Simulation summary

α-quartz GeO2 [P3_121], Si-on-Ge substitution paired with an Al-on-Ge substitution, charge +1, spin 1, about C1 symmetry, nucleus: Ge with 4 O at 1.71 to 1.86 Å, 1.86 Å from the atom with the most spin
functional: r²SCAN on HSE06 geometries
nuclear quadrupole coupling constant C_Q of ⁷³Ge: -48.5 MHz
spin-up minus spin-down electron count in the atom's Voronoi cell: -0.013 electrons